compound & system & functional & remark & result \\
\hline
amorphous mixed oxide of indium, gallium and zinc in the atomic proportions 1:3:6 & Zn atom (bonded to 5 O; 3.57 Å from the defect) at an O vacancy (charge 0; the missing O was bonded to 2 Ga and 1 Zn; nearest metals Ga at 1.3 Å, Ga at 1.3 Å, Zn at 3.0 Å, Zn at 3.0 Å and Zn at 3.5 Å) & r2SCAN & such values missed their lab check; a learned potential made the glass; includes a lasting rearrangement of the glass & quadrupole coupling C_Q of ⁶⁷Zn -24.9 MHz; field-gradient asymmetry η 0.60 \\
amorphous In-Ga-Zn oxide (In:Ga:Zn = 1:1:2) & Zn atom (bonded to 4 O; 2.87 Å from the defect) at interstitial H (charge -1; as H on metal; nearest metals Zn at 1.7 Å, Zn at 1.8 Å, Ga at 2.2 Å, Zn at 2.9 Å and Zn at 3.1 Å) & LAK on r²SCAN geometries & such values missed their lab check; a learned potential made the glass; usually not the lowest form at this charge; includes a lasting rearrangement of the glass; the sign means little, as η is near 1 & quadrupole coupling C_Q of ⁶⁷Zn -22.1 MHz \\